r2SCAN+rVV10 gives a t-ZrO2 (110) slab in vacuum (P42/nmc, 2 cation layers) (indexed on a 3.6 × 3.6 × 5.2 Å cell, bare, held to its symmetry) (remark: this method missed its lab check; keeps its phase only while its symmetry is held) an expansion (+) or contraction (−) of the 1–2 cation layer spacing relative to bulk (numbering starts at the outermost layer, both faces averaged) of 3.5 %.
r2SCAN+rVV10 gives a free-standing (100) slab of antipolar orthorhombic (Pbca) HfO2 with 8 cation layers (indexed on a 10.0 × 5.2 × 5.0 Å cell, bare) (remark: this method missed its lab check) an expansion (+) or contraction (−) of the 1–2 cation layer spacing relative to bulk (numbering starts at the outermost layer, both faces averaged) of -2.2 %, an expansion (+) or contraction (−) of the 2–3 cation layer spacing relative to bulk (numbering starts at the outermost layer, both faces averaged) of 0.2 %, an expansion (+) or contraction (−) of the 3–4 cation layer spacing relative to bulk (numbering starts at the outermost layer, both faces averaged) of 0.0 % and an expansion (+) or contraction (−) of the 4–5 cation layer spacing relative to bulk (numbering starts at the outermost layer, both faces averaged) of 0.1 %.
r2SCAN+rVV10 gives a slab model of the monoclinic Hf0.5Zr0.5O2 (111) surface (P21/c, free-standing, 5 cation layers) (Hf and Zr in alternate planes, at +1.5% biaxial strain, bare) (remark: this method missed its lab check) an expansion (+) or contraction (−) of the 1–2 cation layer spacing relative to bulk (numbering starts at the outermost layer, both faces averaged) of -0.4 % and an expansion (+) or contraction (−) of the 2–3 cation layer spacing relative to bulk (numbering starts at the outermost layer, both faces averaged) of 0.1 %.